Computed values

formula  symmetry  method  result
Co4SiGe  Pmn21, #31  PBEsol  average distance from Ge to its 10 nearest neighbors 2.416 Å
Hf6Ta2Si2GeC  C2, #5  r²SCAN  average distance from Ge to its 10 nearest neighbors 2.660 Å; average distance from C to its 10 nearest neighbors 2.641 Å
TiNb2SiGe5  C2, #5  r²SCAN  average distance from Ge to its 10 nearest neighbors 2.771 Å; average distance from Si to its 10 nearest neighbors 2.758 Å
VMoSiGe3  Cm, #8  r²SCAN  average distance from Ge to its 10 nearest neighbors 2.682 Å; average distance from Si to its 10 nearest neighbors 2.672 Å